DFT results

When LiLa<sub>2</sub>HO<sub>3</sub> (Immm) is calculated with r²SCAN, the formation energy is -2.79 eV/atom.

When double perovskite Ca2MnReO6 (P21/c) is calculated with r2SCAN+rVV10, the formation energy is -2.56 eV/atom.